{"formula": "a free-standing (001) film of 6 cation layers cut from polar orthorhombic (Pca21) HfO2", "case": "polar axis c, 1×2 cell, with 3 × (OH⁻ added on the positive face and H⁺ added on the negative face) per 52 Å² cell", "xc": "r2SCAN+rVV10", "remark": "not checked against measurements", "polar displacement at the film centre normalised to bulk, projected on the bulk polarisation direction [%]": 164, "magnitude of the in-plane cation–anion polar displacement at the film center [Å]": 0.041, "out-of-plane cation displacement relative to the anions at the slab centre (towards the positive face) [Å]": 0.471}